We ran r²SCAN on a (120)-oriented AuIn<sub>3</sub> surface (P4<sub>2</sub>/n) and found that its E<sub>surf</sub> is 0.5 J m⁻².
When a (20-1)-oriented W<sub>3</sub>I<sub>7</sub> surface (P2<sub>1</sub>/c) is calculated with r²SCAN, the E<sub>surf</sub> is 0.1 J m⁻².
When a (21-30)-oriented CaTa<sub>4</sub>O<sub>11</sub> surface (P6<sub>3</sub>22) is calculated with r²SCAN, the E<sub>surf</sub> is 1.3 J m⁻².
When a (10-1)-oriented Zn<sub>12</sub>Ge<sub>5</sub>SiO<sub>24</sub> surface (P1) is calculated with r²SCAN, the E<sub>surf</sub> is 1.1 J m⁻².
When a (021)-oriented Sr<sub>2</sub>CdAs<sub>2</sub> surface (Cmc2<sub>1</sub>) is calculated with r2SCAN+rVV10 (remark: may be polar), the E<sub>surf</sub> is 0.9 J m⁻².
We ran r2SCAN+rVV10 on the (11-21) surface of SrPd3In2 (P6/mmm) and found that its E<sub>surf</sub> is 1.2 J m⁻².
When a (112)-oriented ordered BeSe<sub>0.5</sub>S<sub>0.5</sub> surface (P-4m2) is calculated with r2SCAN+rVV10, the E<sub>surf</sub> is 0.8 J m⁻².
When a (110)-oriented Hf<sub>3</sub>Te surface (I-4) is calculated with r²SCAN, the E<sub>surf</sub> is 0.8 J m⁻².
We ran PBEsol on a (102)-oriented ordered RhIn<sub>0.5</sub>Ga<sub>0.5</sub> surface (P4/mmm) and found that its E<sub>surf</sub> is 1.4 J m⁻².
We ran r²SCAN on a (001)-oriented Pd<sub>12</sub>GaBi<sub>3</sub> surface (P4/mmm) and found that its E<sub>surf</sub> is 1.1 J m⁻².
When a (210)-oriented epsilon-FeSi surface is calculated with r²SCAN, the E<sub>surf</sub> is 2.3 J m⁻².
We ran r²SCAN on the (0001) surface of Pd3InGa2 (P6/mmm) and found that its E<sub>surf</sub> is 1.1 J m⁻².
We ran r²SCAN on the (116) surface of ZrPt2In7 (I4/mmm) and found that its E<sub>surf</sub> is 0.9 J m⁻².
We ran r²SCAN on a (10-2)-oriented MnFeB surface (C2/m) and found that its E<sub>surf</sub> is 2.5 J m⁻².
When a (201)-oriented Sr<sub>2</sub>ZnSi<sub>2</sub>O<sub>7</sub> surface (P-42<sub>1</sub>m) is calculated with r²SCAN, the E<sub>surf</sub> is 1.1 J m⁻².
We ran r2SCAN+rVV10 on the (110) surface of Cu2InAlSe4 (I-4) and found that its E<sub>surf</sub> is 1.0 J m⁻².
When a (101)-oriented Al<sub>4</sub>SiC<sub>4</sub> surface (Pnma) is calculated with r²SCAN, the E<sub>surf</sub> is 2.1 J m⁻².
When a (30-2)-oriented C<sub>6</sub>N<sub>4</sub> surface (P2<sub>1</sub>/c) is calculated with r2SCAN+rVV10, the E<sub>surf</sub> is 0.2 J m⁻².
When a (101)-oriented Y<sub>2</sub>AgS surface (Cmcm) is calculated with r²SCAN, the E<sub>surf</sub> is 0.9 J m⁻².
When a (001)-oriented Ag<sub>2</sub>CuPS<sub>4</sub> surface (I-4) is calculated with r²SCAN (remark: may be polar), the E<sub>surf</sub> is 1.0 J m⁻².
When a (100)-oriented BiScS<sub>2</sub> surface (P2<sub>1</sub>/m) is calculated with r²SCAN, the E<sub>surf</sub> is 0.4 J m⁻².
We ran r²SCAN on the (321) surface of CsAg (Pm-3m) and found that its E<sub>surf</sub> is 0.1 J m⁻².
When a (201)-oriented CuSbS surface (Pnma) is calculated with r2SCAN+rVV10, the E<sub>surf</sub> is 0.5 J m⁻².
When the (10-11) surface of Cs6BaBr8 (R-3) is calculated with r2SCAN+rVV10, the E<sub>surf</sub> is 0.2 J m⁻².
We ran r²SCAN on a (111)-oriented ordered Hf<sub>0.875</sub>Ti<sub>0.125</sub>O<sub>2</sub> surface (P-1) and found that its E<sub>surf</sub> is 1.2 J m⁻².
When a (111)-oriented FeAl<sub>3</sub> surface (P4<sub>2</sub>/mnm) (spin polarization neglected) is calculated with r2SCAN+rVV10, the E<sub>surf</sub> is 2.0 J m⁻².
We ran r²SCAN on a (010)-oriented LiCuCO<sub>3</sub> surface (Ibca) and found that its E<sub>surf</sub> is 0.2 J m⁻².
We ran r²SCAN on a (110)-oriented Fe<sub>3</sub>Ni<sub>12</sub>Ge surface (Im-3m) and found that its E<sub>surf</sub> is 2.4 J m⁻².
We ran r²SCAN on the (001) surface of SrNi2Zn (Pmma) (no spin) and found that its E<sub>surf</sub> is 0.5 J m⁻².
When a (110)-oriented TiGe<sub>2</sub>O<sub>6</sub> surface (C2/c) is calculated with r2SCAN+rVV10, the E<sub>surf</sub> is 0.8 J m⁻².
We ran PBEsol on the (10-13) surface of Y3In (P63/mmc) and found that its E<sub>surf</sub> is 1.2 J m⁻².
When the (11-1) surface of Sr2InRuO6 (C2/m) is calculated with r²SCAN, the E<sub>surf</sub> is 1.2 J m⁻².